DFT results

At the r²SCAN level, Zn2Be3Te5 (Cmc21) shows a mass per unit volume of 5.29 g/cm³, a decomposition energy ΔE_d (compound minus competing phases) of 27 meV/atom and an E_coh per atom of 3.05 eV/atom.